1. Ga10O14S in C2/m, monoclinic: DFT-r2SCAN crystal density 5.79 g/cc, energy relative to competing phases 40 meV per atom, cohesive energy 4.81 eV atom⁻¹
2. Sr2TaO3N in Imm2, orthorhombic: DFT-r2SCAN formation energy from the elements -2.75 eV atom⁻¹